Simulation summary

Formula, Space group, System, Theory, Result
Cr12O17, C2, -, r²SCAN+U, bulk modulus 208 GPa
TiWMoO8, P2_1, -, HSE06, calculated band gap 3.17 eV
bismuth pyrotitanate, Ima2, -, Boltzmann equation in r²SCAN, "mean width of the phonons, as a share of their frequency, in r2SCAN at 300 K 8.5 %"
cubic K2Sn2O3, -, -, r2SCAN, net magnetic moment 0.00 μB per atom
LuCuZnAs2, P2/m, -, HSE06, calculated least direct gap 0.48 eV
zinc aluminum telluride, P-42c, -, HSE06, formation energy -0.60 eV per atom
Hf2Si3, Pmmn, -, r²SCAN+rVV10, shear modulus 103 GPa; Young's modulus 250 GPa
K4PbGe3, P-43n, temperature: 300, "Boltzmann equation in PET-MAD, on a structure that the potential relaxed and DFT didn't", share of the lattice thermal conductivity that is tunnelling between modes at 300 K by the Boltzmann equation in a learned potential 52.26 %; share of the heat-carrying phonons' scattering that is by four-phonon collisions at 300 K by the Boltzmann equation in a learned potential 18.5 %; free path beyond which half of the heat is carried at 300 K by the Boltzmann equation in a learned potential 16.3 nm; lattice thermal conductivity along a at 300 K by the Boltzmann equation in a learned potential 0.25 W/(m K); lattice thermal conductivity along b at 300 K by the Boltzmann equation in a learned potential 0.25 W/(m K); lattice thermal conductivity along c at 300 K by the Boltzmann equation in a learned potential 0.25 W/(m K)